Relaxed structures from a DFT study of Si on In's site near the interface of amorphous HfO2 on amorphous In3GaZn2O8

They can include metastable forms and reference structures, such as a clean host or a free molecule. Learned potentials proposed many of the starting structures, and made any amorphous part.

A periodic cell (Ga10Hf40In29O160SiZn20, net moment 1 μB), relaxed in r2SCAN:
260
Lattice="11 0 0 0 11 0 0 0 26.6804" pbc="T T T"
In 1.684 9.046 0.179
O 4.124 5.624 0.327
Si 9.724 1.251 0.434
O 4.843 0.097 0.605
O 10.099 5.021 0.584
O 3.481 8.212 0.736
Ga 0.427 3.792 0.859
O 0.614 7.25 0.915
O 0.328 1.934 1.109
Zn 4.87 1.937 1.19
O 6.899 5.298 1.416
Zn 6.919 7.348 1.393
O 7.425 9.709 1.39
O 8.891 7.309 1.527
In 9.541 9.384 1.737
In 4.885 9.489 1.916
O 0.683 9.85 1.857
Zn 7.258 0.542 2.049
O 9.36 0.574 1.973
In 1.732 0.754 2.1
In 3.753 6.496 2.115
In 8.801 5.229 2.313
O 6.438 2.315 2.432
O 1.283 4.462 2.398
O 3.372 2.075 2.478
Zn 5.866 4.129 2.523
Ga 0.757 6.293 2.457
O 5.43 7.59 2.779
O 9.29 3.3 2.935
O 3.071 10.272 2.994
O 2.158 7.096 3.319
O 5.815 10.729 3.445
O 4.466 4.96 3.491
Zn 2.997 3.624 3.56
O 10.418 6.024 3.665
Zn 4.209 0.738 3.803
In 1.535 9.035 3.764
Zn 7.804 2.484 3.886
O 10.164 9.189 3.852
O 0.716 1.483 4.042
In 10.984 3.698 4.119
O 7.828 5.671 4.231
In 10.068 0.251 4.435
In 5.77 6.603 4.717
In 9.179 7.466 4.689
O 8.104 0.714 4.777
O 7.228 8.128 4.966
O 1.872 3.788 5.139
In 6.657 10.028 5.261
O 3.562 1.458 5.408
O 7.088 3.114 5.618
O 9.805 3.831 5.779
O 3.891 6.93 5.77
O 1.861 9.072 5.807
Ga 8.066 4.709 5.869
In 1.598 1.609 6.151
O 4.739 9.797 6.298
O 10.836 0.251 6.434
In 2.668 5.315 6.376
O 6.277 5.466 6.384
O 9.893 8.082 6.542
Ga 3.435 8.493 6.626
Ga 4.261 0.511 6.847
In 7.693 1.49 6.872
Zn 5.513 3.599 6.903
Zn 0.324 9.328 6.944
O 7.508 10.438 7.141
O 5.614 1.61 7.392
O 8.733 5.472 7.483
O 1.008 5.685 7.503
O 3.828 4.19 7.603
O 2.718 0.487 7.81
In 10.551 4.142 7.754
Ga 9.124 7.222 7.934
O 0.865 2.445 7.967
O 9.082 2.376 8.092
Zn 6.528 6.053 8.185
O 3.03 8.172 8.444
In 10.412 0.701 8.535
O 7.52 7.696 8.74
O 6.379 4.07 8.82
O 0.557 9.841 8.844
Zn 1.403 6.802 9.036
In 7.062 9.812 9.078
O 10.37 7.109 9.29
Zn 5.44 1.377 9.4
Zn 2.144 2.14 9.393
In 2.675 10.049 9.427
In 4.396 4.494 9.636
O 4.929 10.458 9.577
O 7.295 1.166 9.73
O 9.117 10.096 9.706
In 8.042 3.357 9.782
O 10.034 4.32 9.833
O 5.374 6.433 9.775
O 4.027 2.487 9.936
O 2.705 5.723 10.206
Ga 10.534 8.87 10.267
O 10.47 1.297 10.511
In 3.791 7.45 10.631
O 2.315 0.589 10.742
O 1.29 7.992 10.732
Ga 9.782 5.993 10.805
In 7.008 7.157 11.053
O 6.607 9.178 11.123
O 1.674 3.078 11.203
O 7.993 5.334 11.183
In 8.598 0.597 11.256
O 9.152 7.743 11.355
In 10.635 3.113 11.647
O 3.499 9.222 11.585
Ga 5.122 10.197 11.572
Zn 0.778 0.435 11.845
O 8.519 2.735 11.784
In 3.58 1.992 11.979
O 4.076 4.146 12.087
In 2.07 4.919 12.084
O 10.838 9.746 12.08
O 10.889 5.324 12.176
O 5.437 0.938 12.257
O 5.284 6.882 12.485
In 1.394 8.397 12.795
Zn 8.087 4.29 12.9
O 8.072 10.725 13.026
In 9.148 8.844 13.14
O 10.821 1.531 13.162
Ga 5.013 5.213 13.22
O 2.302 6.545 13.433
O 2.624 1.028 13.601
O 5.193 9.892 13.684
O 6.415 4.181 13.763
O 1.223 3.945 13.941
O 10.707 7.611 13.93
O 7.686 7.714 14.03
Zn 5.821 8.071 14
Hf 6.378 0.423 14.22
O 9.271 4.668 14.378
Hf 0.075 5.688 14.376
Zn 3.39 10.407 14.41
Zn 9.8 0.73 14.698
Hf 1.185 2.079 14.688
O 2.258 8.813 14.732
O 4.35 5.343 14.979
O 5.214 1.954 15.063
O 8.111 0.358 15.401
Hf 3.14 6.99 15.377
O 0.523 10.992 15.405
Zn 8.293 6.742 15.526
O 10.414 2.43 15.674
Hf 5.84 3.912 15.724
O 4.889 8.024 15.713
O 1.524 5.883 15.933
O 2.475 2.391 16.236
O 5.854 10.784 16.203
O 7.513 2.787 16.309
O 10.018 5.992 16.256
Hf 9.253 3.911 16.37
O 7.005 5.433 16.354
O 3.158 10.716 16.399
Hf 1.352 9.762 16.682
Hf 4.364 1.26 16.83
O 7.632 7.936 17.049
Hf 7.822 0.901 17.306
O 4.707 3.42 17.338
O 2.534 7.835 17.334
O 10.831 8.283 17.341
Hf 5.833 8.96 17.278
O 0.109 4.09 17.59
O 9.556 10.674 17.649
Hf 0.598 6.392 17.68
Hf 1.97 3.275 17.931
O 8.627 4.615 18.182
O 5.948 1.294 18.305
O 9.184 2.013 18.344
Hf 7.087 5.992 18.336
Hf 9.067 8.806 18.301
O 5.293 7.305 18.391
O 7.274 10.066 18.494
O 1.363 10.606 18.537
O 3.362 1.877 18.702
O 2.179 5.139 18.735
O 4.646 9.777 18.807
O 0.848 2.077 19.098
Hf 3.507 8.048 19.212
Hf 10.47 0.498 19.318
Hf 5.201 2.998 19.435
Hf 10.03 3.616 19.426
O 6.045 4.763 19.404
O 10.65 5.81 19.512
O 8.353 7.161 19.469
O 1.44 7.659 19.73
O 10.117 9.392 19.915
Hf 2.562 0.578 20.112
Hf 6.174 10.975 20.145
O 6.761 2.242 20.516
Hf 1.498 5.712 20.631
O 3.652 6.603 20.62
O 8.645 4.43 20.681
O 4.503 1.019 20.797
O 9.865 1.912 20.761
O 2.919 9.574 20.772
O 0.703 0.082 21.045
O 7.926 10.801 21.038
O 4.242 3.673 21.13
O 0.461 3.958 21.055
Hf 9.267 6.273 21.137
Hf 0.705 8.994 21.192
O 2.26 1.898 21.715
O 5.777 9.566 21.694
O 0.086 6.907 21.876
Hf 7.462 3.41 21.975
O 7.961 7.508 22.067
Hf 0.302 2.123 22.156
Hf 4.357 5.489 22.195
O 6.353 5.095 22.42
O 2.253 5.577 22.5
Hf 7.864 9.48 22.484
Hf 4.061 2.171 22.686
Hf 3.962 9.194 22.673
O 10.032 9.263 22.656
O 1.931 8.554 22.852
O 8.819 5.228 23.025
O 3.974 0.124 23.245
O 6.12 2.228 23.187
O 4.694 7.315 23.247
O 8.818 2.534 23.254
O 3.997 4.048 23.645
O 0.484 0.584 23.784
Hf 7.224 6.478 23.789
Hf 1.302 6.812 23.768
O 0.324 3.169 23.907
O 8.451 10.755 24.144
O 7.09 8.519 24.248
Hf 10.378 10.027 24.472
Hf 7.481 1.659 24.615
Hf 9.569 4.174 24.627
O 3.071 1.952 24.723
O 10.887 5.822 24.802
O 3.792 9.191 24.867
O 2.748 6.257 25.021
O 6.069 0.186 25.052
O 5.733 5.839 25.057
O 0.516 8.384 25.179
Hf 4.013 0.162 25.344
O 7.706 3.546 25.292
Hf 1.011 1.745 25.403
O 8.41 6.149 25.397
Hf 3.523 4.206 25.583
Hf 4.437 7.313 25.569
Hf 7.257 9.742 25.937
O 10.024 2.574 26.027
O 9.21 8.956 26.084
O 10.617 0.187 26.195
O 1.747 3.584 26.276
Zn 6.487 4.559 26.349
Hf 10.017 6.986 26.286
O 2.205 0.142 26.426
O 5.013 3.149 26.417
O 8.129 0.941 26.549
O 5.971 8.275 26.625

A periodic cell (Ga10Hf40In29O160SiZn20, charge +1), relaxed in HSE06:
260
Lattice="11 0 0 0 11 0 0 0 26.6804" pbc="T T T"
O 5.024 3.366 0.07
In 1.677 9.089 0.185
O 4.092 5.765 0.349
Si 9.793 1.389 0.422
O 4.671 0.111 0.609
O 3.512 8.322 0.736
Ga 0.438 3.792 0.806
O 10.283 5.255 0.891
O 0.618 7.389 0.88
O 0.466 1.902 1.057
Zn 4.729 1.878 1.26
O 7.375 9.895 1.325
O 6.965 5.351 1.386
Zn 6.902 7.364 1.415
O 8.865 7.428 1.561
Zn 7.327 0.795 1.731
In 9.483 9.486 1.73
O 0.63 9.919 1.84
O 9.411 0.669 1.913
In 4.889 9.57 1.965
Zn 5.641 4.138 2.069
In 3.702 6.611 2.139
In 1.625 0.792 2.316
Ga 0.618 6.232 2.309
O 6.391 2.341 2.41
O 1.254 4.415 2.417
In 8.757 5.258 2.415
O 3.297 2.063 2.589
O 5.412 7.643 2.781
O 9.232 3.33 3.012
O 2.967 10.272 3.031
O 2.021 7.069 3.214
O 4.461 4.989 3.346
Zn 2.953 3.73 3.52
O 5.696 10.736 3.526
O 10.392 6.096 3.678
In 1.431 8.981 3.677
Zn 4.109 0.713 3.905
Zn 7.666 2.504 3.903
O 10.106 9.265 3.851
O 0.603 1.483 4.124
In 10.952 3.76 4.144
O 7.833 5.72 4.303
In 9.976 0.263 4.547
In 5.765 6.592 4.694
In 9.146 7.514 4.696
O 8.039 0.737 4.823
O 7.195 8.166 4.916
O 1.847 3.813 5.134
In 6.579 10.035 5.269
O 3.458 1.404 5.511
O 7.075 3.134 5.684
O 3.824 6.917 5.66
O 1.761 9.065 5.69
O 9.807 3.866 5.809
Ga 8.053 4.72 5.917
In 1.537 1.582 6.203
O 4.666 9.784 6.294
In 2.631 5.325 6.38
O 6.251 5.512 6.393
O 10.806 0.222 6.47
Ga 3.339 8.488 6.511
O 9.853 8.057 6.556
Ga 4.194 0.462 6.938
In 7.627 1.482 6.92
Zn 5.497 3.612 6.931
Zn 0.326 9.282 6.966
O 7.428 10.433 7.141
O 5.553 1.6 7.391
O 8.716 5.436 7.532
O 1.007 5.653 7.544
O 3.825 4.255 7.603
In 10.556 4.128 7.771
O 2.668 0.42 7.913
O 0.84 2.416 7.986
Ga 9.122 7.175 7.957
O 9.067 2.342 8.081
Zn 6.434 6.068 8.214
O 2.856 8.174 8.262
In 10.372 0.674 8.551
O 7.504 7.662 8.746
O 6.346 4.091 8.842
O 0.486 9.832 8.848
Zn 1.48 6.831 9.045
In 7.029 9.765 9.067
O 10.376 7.087 9.307
Zn 5.421 1.369 9.411
Zn 2.161 1.994 9.38
In 2.641 9.871 9.502
In 4.342 4.504 9.634
O 4.973 10.439 9.557
O 7.282 1.226 9.723
O 9.057 10.086 9.71
In 8.023 3.364 9.766
O 10.022 4.287 9.831
O 4.008 2.493 9.937
O 5.303 6.442 9.863
O 2.68 5.722 10.283
Ga 10.5 8.863 10.261
O 10.442 1.244 10.52
O 1.3 8.092 10.714
O 2.33 0.493 10.759
Ga 9.789 5.965 10.805
In 7.024 7.132 11
In 3.819 7.234 11.146
O 6.631 9.144 11.133
In 8.546 0.593 11.238
O 1.663 3.007 11.219
O 8.005 5.322 11.182
O 9.154 7.719 11.355
Ga 5.148 10.173 11.533
In 10.621 3.066 11.599
O 3.558 9.187 11.555
Zn 0.769 0.415 11.845
O 8.521 2.726 11.761
In 3.575 1.947 11.958
O 4.064 4.113 12.112
In 2.047 4.832 12.121
O 10.809 9.731 12.107
O 5.429 0.903 12.244
O 10.886 5.278 12.178
O 5.429 6.798 12.574
In 1.34 8.366 12.794
Zn 8.053 4.247 12.89
O 8.069 10.727 13.014
In 9.141 8.835 13.118
O 10.846 1.543 13.162
O 2.618 6.64 13.195
Ga 5.01 5.133 13.273
O 2.643 1.026 13.601
O 5.207 9.871 13.689
O 6.406 4.102 13.797
O 10.72 7.53 13.875
O 1.248 3.973 13.968
Zn 5.886 8.08 14.037
O 7.747 7.782 14.127
Hf 6.386 0.402 14.214
O 9.207 4.629 14.401
Hf 10.984 5.616 14.374
Zn 3.393 10.385 14.383
Zn 9.814 0.75 14.695
Hf 1.205 2.066 14.683
O 2.238 8.791 14.7
O 4.348 5.311 15.012
O 5.226 1.92 15.088
Hf 3.173 7.002 15.339
O 0.544 0 15.41
O 8.12 0.376 15.39
Zn 8.288 6.719 15.571
O 10.441 2.448 15.657
O 4.904 8.004 15.723
Hf 5.844 3.877 15.759
O 1.502 5.954 15.827
O 2.489 2.358 16.239
O 5.883 10.755 16.211
O 7.507 2.766 16.348
O 10.012 5.947 16.262
Hf 9.246 3.872 16.407
O 7.006 5.401 16.384
O 3.178 10.674 16.378
Hf 1.367 9.748 16.67
Hf 4.374 1.218 16.834
O 7.642 7.904 17.089
Hf 7.835 0.876 17.301
O 2.554 7.808 17.315
O 10.846 8.256 17.333
Hf 5.853 8.941 17.292
O 4.694 3.388 17.358
O 0.15 4.089 17.581
Hf 0.629 6.363 17.642
O 9.562 10.65 17.647
Hf 2.008 3.257 17.926
O 8.655 4.605 18.208
O 5.96 1.266 18.305
O 9.236 2.011 18.293
Hf 9.093 8.784 18.308
Hf 7.096 5.973 18.357
O 5.313 7.28 18.402
O 7.29 10.045 18.495
O 1.382 10.599 18.519
O 3.381 1.847 18.701
O 2.198 5.139 18.707
O 4.66 9.746 18.803
O 0.882 2.073 19.091
Hf 3.524 8.014 19.201
Hf 10.509 0.486 19.285
Hf 5.212 2.959 19.435
Hf 10.074 3.604 19.42
O 6.076 4.716 19.411
O 10.686 5.804 19.506
O 8.373 7.146 19.476
O 1.47 7.65 19.729
O 10.154 9.378 19.908
Hf 2.591 0.559 20.111
Hf 6.197 10.954 20.139
O 6.786 2.209 20.5
Hf 1.525 5.707 20.621
O 3.657 6.567 20.617
O 9.902 1.89 20.723
O 8.7 4.411 20.702
O 4.529 1.011 20.786
O 2.942 9.556 20.762
O 0.735 0.075 21.021
O 0.494 3.944 21.046
O 7.954 10.787 21.02
O 4.287 3.65 21.149
Hf 9.301 6.271 21.117
Hf 0.746 8.983 21.184
O 2.295 1.884 21.713
O 5.816 9.561 21.687
Hf 7.464 3.395 21.93
O 0.115 6.906 21.874
Hf 0.331 2.092 22.121
O 7.986 7.502 22.053
Hf 4.366 5.473 22.211
O 6.378 5.078 22.413
O 2.265 5.563 22.502
Hf 7.915 9.469 22.455
Hf 4.09 2.162 22.683
Hf 4.01 9.165 22.651
O 10.065 9.285 22.65
O 1.976 8.52 22.839
O 8.853 5.285 23.011
O 4.006 0.111 23.227
O 6.148 2.195 23.163
O 8.858 2.53 23.199
O 4.787 7.292 23.198
O 0.548 0.602 23.728
O 4.04 4.034 23.677
Hf 7.224 6.474 23.756
Hf 1.31 6.805 23.771
O 0.333 3.137 23.905
O 8.464 10.749 24.133
O 7.138 8.504 24.221
Hf 10.439 10.07 24.448
Hf 9.604 4.175 24.521
Hf 7.51 1.636 24.559
O 3.171 1.958 24.779
O 3.88 9.152 24.8
O 10.905 5.805 24.866
O 2.793 6.269 24.989
O 6.108 0.208 25.143
O 5.722 5.825 25.056
O 0.505 8.392 25.139
O 7.74 3.544 25.172
Hf 4.012 0.113 25.311
Hf 1.11 1.772 25.371
O 8.413 6.127 25.421
Hf 3.597 4.29 25.624
Hf 4.466 7.338 25.597
Hf 7.29 9.708 25.884
O 10.569 0.383 26.053
O 9.262 9.031 26.111
O 2.131 0.022 26.154
O 10.1 2.873 26.231
O 1.816 3.635 26.26
Zn 6.702 4.662 26.277
Hf 10.014 7.031 26.302
O 8.196 1.163 26.524
O 6.035 8.265 26.599

A periodic cell (Ga10Hf40In29O160SiZn20, net moment 1 μB), relaxed in HSE06:
260
Lattice="11 0 0 0 11 0 0 0 26.6804" pbc="T T T"
O 5.017 3.348 0.035
In 1.672 9.083 0.195
O 4.081 5.757 0.34
Si 9.779 1.382 0.4
O 4.668 0.112 0.593
O 3.517 8.317 0.718
Ga 0.436 3.787 0.803
O 10.266 5.235 0.861
O 0.633 7.356 0.86
O 0.476 1.892 1.026
Zn 4.717 1.884 1.254
O 7.377 9.885 1.312
O 6.955 5.343 1.374
Zn 6.898 7.364 1.409
O 8.865 7.416 1.523
Zn 7.324 0.781 1.737
In 9.48 9.483 1.741
O 0.621 9.915 1.826
O 9.399 0.681 1.886
In 4.865 9.577 1.972
Zn 5.67 4.131 2.124
In 3.707 6.605 2.137
Ga 0.632 6.236 2.317
In 1.589 0.796 2.353
O 6.384 2.331 2.406
O 1.258 4.419 2.403
In 8.757 5.26 2.401
O 3.286 2.063 2.583
O 5.417 7.647 2.768
O 9.221 3.334 3.001
O 2.968 10.269 3.027
O 2.032 7.077 3.217
O 4.46 4.988 3.355
Zn 2.944 3.731 3.518
O 5.702 10.74 3.52
O 10.391 6.078 3.666
In 1.431 8.986 3.712
O 10.096 9.239 3.845
Zn 4.112 0.722 3.895
Zn 7.679 2.492 3.901
O 0.582 1.523 4.139
In 10.939 3.758 4.143
O 7.827 5.721 4.296
In 9.987 0.235 4.577
In 5.764 6.596 4.698
In 9.147 7.507 4.705
O 8.041 0.737 4.833
O 7.189 8.159 4.945
O 1.844 3.822 5.137
In 6.588 10.039 5.273
O 3.463 1.413 5.506
O 7.073 3.137 5.677
O 3.838 6.919 5.681
O 1.784 9.053 5.735
O 9.803 3.891 5.818
Ga 8.05 4.726 5.915
In 1.539 1.617 6.2
O 4.679 9.79 6.317
In 2.631 5.33 6.377
O 6.252 5.508 6.398
O 10.824 0.226 6.498
Ga 3.362 8.485 6.545
O 9.857 8.064 6.568
Ga 4.2 0.475 6.928
In 7.636 1.488 6.91
Zn 5.495 3.615 6.92
Zn 0.334 9.286 6.982
O 7.44 10.438 7.156
O 5.561 1.608 7.399
O 8.703 5.445 7.548
O 3.82 4.246 7.602
O 1.013 5.661 7.557
In 10.555 4.14 7.777
O 2.687 0.447 7.927
O 0.842 2.432 8
Ga 9.123 7.184 7.966
O 9.064 2.35 8.094
Zn 6.455 6.066 8.214
O 2.9 8.17 8.313
In 10.38 0.68 8.557
O 7.508 7.67 8.765
O 6.347 4.091 8.851
O 0.507 9.832 8.873
Zn 1.484 6.837 9.05
In 7.038 9.778 9.076
O 10.378 7.091 9.317
Zn 5.422 1.376 9.405
Zn 2.172 2.01 9.381
In 2.661 9.9 9.497
In 4.348 4.508 9.623
O 4.97 10.446 9.58
O 7.28 1.22 9.744
O 9.069 10.086 9.726
In 8.025 3.362 9.768
O 10.024 4.294 9.842
O 5.311 6.445 9.859
O 4.017 2.501 9.953
O 2.69 5.718 10.29
Ga 10.513 8.863 10.272
O 10.447 1.249 10.528
O 1.3 8.065 10.739
O 2.339 0.506 10.771
Ga 9.792 5.97 10.812
In 7.027 7.139 10.999
In 3.818 7.259 11.101
O 6.633 9.15 11.146
In 8.555 0.594 11.247
O 1.665 3.014 11.23
O 8.006 5.33 11.193
O 9.158 7.723 11.366
Ga 5.149 10.18 11.542
In 10.624 3.073 11.6
O 3.554 9.195 11.58
Zn 0.772 0.418 11.845
O 8.525 2.73 11.769
In 3.579 1.954 11.968
O 4.059 4.109 12.137
In 2.052 4.84 12.128
O 10.818 9.733 12.119
O 10.889 5.286 12.189
O 5.433 0.908 12.264
O 5.41 6.807 12.568
In 1.347 8.366 12.805
Zn 8.056 4.254 12.892
O 8.079 10.731 13.026
In 9.144 8.837 13.124
O 10.847 1.544 13.165
O 2.597 6.631 13.232
Ga 5.008 5.144 13.275
O 2.646 1.029 13.611
O 5.21 9.873 13.699
O 6.409 4.117 13.801
O 10.719 7.539 13.893
O 1.246 3.972 13.978
Zn 5.881 8.078 14.031
O 7.743 7.782 14.127
Hf 6.387 0.405 14.217
O 9.213 4.634 14.404
Hf 10.992 5.623 14.378
Zn 3.395 10.386 14.385
Zn 9.812 0.746 14.691
Hf 1.203 2.067 14.683
O 2.239 8.795 14.713
O 4.351 5.312 15.02
O 5.229 1.925 15.091
Hf 3.17 6.997 15.342
O 8.12 0.378 15.396
O 0.54 10.998 15.411
Zn 8.29 6.719 15.569
O 10.438 2.443 15.66
O 4.903 8.004 15.722
Hf 5.843 3.881 15.759
O 1.504 5.948 15.84
O 2.488 2.359 16.239
O 5.882 10.758 16.212
O 7.508 2.769 16.347
O 10.013 5.951 16.265
Hf 9.249 3.873 16.404
O 7.004 5.406 16.384
O 3.178 10.678 16.381
Hf 1.368 9.747 16.667
Hf 4.373 1.221 16.835
O 7.641 7.906 17.085
Hf 7.834 0.879 17.303
O 2.553 7.81 17.318
O 10.845 8.259 17.331
Hf 5.851 8.943 17.289
O 4.691 3.391 17.357
O 0.149 4.087 17.579
Hf 0.628 6.367 17.649
O 9.559 10.651 17.646
Hf 2.007 3.258 17.925
O 8.654 4.605 18.202
O 5.96 1.269 18.303
O 9.234 2.011 18.292
Hf 9.091 8.786 18.305
Hf 7.098 5.974 18.355
O 5.314 7.282 18.402
O 7.289 10.046 18.494
O 1.381 10.6 18.515
O 3.38 1.847 18.698
O 2.197 5.139 18.705
O 4.658 9.749 18.798
O 0.881 2.072 19.086
Hf 3.522 8.015 19.201
Hf 10.509 0.485 19.284
Hf 5.211 2.962 19.436
Hf 10.074 3.603 19.418
O 6.071 4.721 19.403
O 10.683 5.801 19.501
O 8.376 7.146 19.471
O 1.465 7.647 19.721
O 10.152 9.378 19.903
Hf 2.59 0.558 20.109
Hf 6.197 10.956 20.139
O 6.787 2.215 20.496
Hf 1.523 5.705 20.62
O 3.652 6.567 20.611
O 9.903 1.888 20.72
O 8.693 4.408 20.687
O 4.529 1.012 20.78
O 2.941 9.554 20.752
O 0.735 0.07 21.015
O 0.49 3.945 21.04
O 7.954 10.79 21.016
O 4.278 3.65 21.141
Hf 9.3 6.263 21.117
Hf 0.743 8.98 21.182
O 2.29 1.883 21.705
O 5.817 9.559 21.675
Hf 7.467 3.399 21.934
O 0.113 6.902 21.868
O 7.987 7.494 22.044
Hf 0.326 2.088 22.126
Hf 4.362 5.471 22.21
O 6.373 5.074 22.406
Hf 7.919 9.462 22.448
O 2.262 5.559 22.496
Hf 4.013 9.158 22.647
O 10.068 9.278 22.639
Hf 4.085 2.16 22.682
O 1.978 8.515 22.828
O 8.844 5.266 22.995
O 6.142 2.192 23.148
O 4 0.107 23.212
O 8.858 2.522 23.193
O 4.795 7.288 23.179
O 0.538 0.601 23.713
O 4.036 4.031 23.668
Hf 7.219 6.47 23.755
Hf 1.307 6.803 23.773
O 0.329 3.136 23.899
O 8.467 10.744 24.113
O 7.141 8.502 24.203
Hf 10.441 10.06 24.444
Hf 7.506 1.626 24.547
Hf 9.597 4.174 24.526
O 3.167 1.953 24.765
O 3.892 9.144 24.783
O 10.903 5.798 24.85
O 5.72 5.821 25.05
O 2.796 6.267 24.972
O 6.104 0.194 25.114
O 0.509 8.383 25.129
O 7.724 3.539 25.156
Hf 4.007 0.106 25.302
Hf 1.107 1.763 25.369
O 8.42 6.115 25.397
Hf 3.589 4.284 25.618
Hf 4.465 7.334 25.602
Hf 7.293 9.706 25.877
O 10.559 0.376 26.035
O 9.26 9.021 26.082
O 2.119 10.998 26.104
O 10.084 2.859 26.213
O 1.806 3.631 26.244
Zn 6.668 4.628 26.278
Hf 10.012 7.024 26.3
O 8.18 1.143 26.497
O 6.047 8.252 26.573
